Computed values

the intrinsic stacking fault on (1 1 1) with displacement vector 1/6[1 1 -2] in fcc Au by PBEsol+SOC + Landauer transport (remark: the same calculation in r2SCAN missed its lab check) -> specific resistance (resistance × area) 0.0993 fΩ m², average electron reflection coefficient 7.68 %, specific Landauer conductance (per unit area) 0.7742 ×10¹⁵ S/m²
molybdenum/tungsten/molybdenum junction (all body-centered cubic, (110) interfaces, 4 atomic layers of tungsten), bottom layer first, strain at most 0.4%, close-packed rows parallel by LAK + Landauer transport (remark: the same calculation in r2SCAN missed its lab check on sharp joins of pure metals; an idealized interface) -> specific resistance (resistance × area) 0.491 fΩ m², average electron reflection coefficient 35.0 %, specific Landauer conductance (per unit area) 0.7141 ×10¹⁵ S/m²
Σ9 (221)[1-10] symmetric tilt grain boundary in bcc Nb by LAK + Landauer transport (remark: the same calculation in r2SCAN missed its lab check) -> specific resistance (resistance × area) 0.567 fΩ m², average electron reflection coefficient 51.1 %, specific Landauer conductance (per unit area) 0.9003 ×10¹⁵ S/m²
B20 CoSi(001) / 7 atomic planes of Ti-terminated rock-salt TiN(111) / B20 CoSi(001) junction, bottom-to-top order, 5:12:5 commensurate interface supercell (surface cells per layer), max. strain 2.4%, layer-to-layer twist of close-packed rows 7°, then 7° by PBEsol + Landauer transport (remark: the same calculation in r2SCAN missed its lab check on sharp joins of pure metals; an idealized interface; may not be converged; sensitive to the cell, as the crystal has few channels; its magnetic state is unsure) -> specific resistance (resistance × area) 44.6 fΩ m², average electron reflection coefficient 76.5 %, specific Landauer conductance (per unit area) 0.01716 ×10¹⁵ S/m²
(10-14) twin boundary in WC-type WC by LAK + Landauer transport (remark: the same calculation in r2SCAN missed its lab check on pure metals' clean boundaries; sensitive to the cell, as the crystal has few channels) -> specific resistance (resistance × area) 11.2 fΩ m², average electron reflection coefficient 68.9 %, specific Landauer conductance (per unit area) 0.06149 ×10¹⁵ S/m²
bcc W(110)/H/bcc W(110) junction with 12.3 H atoms per nm², stacking from bottom to top, close-packed rows parallel by PBEsol + Landauer transport (remark: the same calculation in r2SCAN missed its lab check on sharp joins of pure metals; an idealized interface; a lower structure may exist) -> specific resistance (resistance × area) 0.433 fΩ m², average electron reflection coefficient 27.8 %, specific Landauer conductance (per unit area) 0.6424 ×10¹⁵ S/m²
Σ5 (670)/(9-20)[001] asymmetric tilt grain boundary in fcc Ir by r²SCAN + Landauer transport (remark: this method missed its lab check; may not be converged) -> specific resistance (resistance × area) 0.642 fΩ m², average reflection probability R for electrons incident from the (670) grain 56.4 %, average reflection probability R for electrons incident from the (9-20) grain 56.7 %, specific Landauer conductance (per unit area) 0.8807 ×10¹⁵ S/m²
the (11-23) twin boundary in WC-type TaN by LDA + Landauer transport (remark: the same calculation in r2SCAN missed its lab check on pure metals' clean boundaries; sensitive to the cell, as the crystal has few channels; its magnetic state is unsure) -> specific resistance (resistance × area) 26.9 fΩ m², average electron reflection coefficient 50.6 %, specific Landauer conductance (per unit area) 0.01880 ×10¹⁵ S/m²
the asymmetric 45.0° grain boundary (4 -4 1)/(-1 -14 10) (Σ99) in fcc Rh by PBEsol + Landauer transport (remark: the same calculation in r2SCAN missed its lab check) -> specific resistance (resistance × area) 0.478 fΩ m², average reflection probability R for electrons incident from the (4 -4 1) grain 52.0 %, average reflection probability R for electrons incident from the (-1 -14 10) grain 52.8 %, specific Landauer conductance (per unit area) 1.095 ×10¹⁵ S/m²
Sc substituting for Al at the asymmetric 35.4° grain boundary (1 -4 1)/(-11 -4 5) (Σ27) in L12 Al3Sc, most stable configuration found, antisite areal density 3.76 nm⁻² by r²SCAN + Landauer transport (remark: this method missed its lab check on pure metals' clean boundaries) -> specific resistance (resistance × area) 2.08 fΩ m², average reflection probability R for electrons incident from the (1 -4 1) grain 54.8 %, average reflection probability R for electrons incident from the (-11 -4 5) grain 53.8 %, specific Landauer conductance (per unit area) 0.2610 ×10¹⁵ S/m²
the fcc Au(111) / fcc Cu(111) junction, listed from the bottom up, matched at 3:4 surface cells, strained by up to 0.1%, each crystal's close-packed rows turned from the last one's by 30° by LAK + Landauer transport (remark: the same calculation in r2SCAN missed its lab check; an idealized interface) -> specific resistance (resistance × area) 0.279 fΩ m², mean electron reflection probability for incidence from the lower Au 10.5 %, average electron reflection coefficient, incident from the top Cu 31.8 %, specific Landauer conductance (per unit area) 0.7593 ×10¹⁵ S/m²
the hcp Ru(0001) / Si-terminated fluorite CoSi2(111) junction, listed from the bottom up, matched at 13:7 surface cells, strained by up to 1%, each crystal's close-packed rows turned from the last one's by 5° by LAK + Landauer transport (remark: the same calculation in r2SCAN missed its lab check on sharp joins of pure metals; an idealized interface) -> specific resistance (resistance × area) 1.69 fΩ m², mean electron reflection probability for incidence from the lower Ru 77.1 %, mean R for electrons entering the interface from the upper CoSi2 53.1 %, specific Landauer conductance (per unit area) 0.3847 ×10¹⁵ S/m²